DFT results

Crystal; System; Theory; Remark; Result
CdTe; Vac(Cd)-Vac(Cd) associate, charge -2, atom: Te with 1 Te at 2.81 Å and 2 Cd at 2.89 Å, 2.1 Å from the defect; r2SCAN; -; "Bader charge of Te (ground state) -0.22 e; change in the Bader charge of Te (from the perfect crystal) 0.38 e"
α-cristobalite SiO2(101) with 4.9 single silanols per nm²; "Te atom (in C5H14OSbSiTe; bonded to Si and Sb) of the adsorbed product of the step O-Sb(OEt)2* + Te(SiMe3)2 → O-Sb(OEt)(Te(SiMe3))* + SiMe3(OEt) (earlier: Sb(OEt)3 binds at O-H and loses OEt as EtOH), coverage 0.61 per nm²"; r2SCAN on r2SCAN+rVV10 geometries; the product may have lower forms; Bader charge of Te (ground state) -0.65 e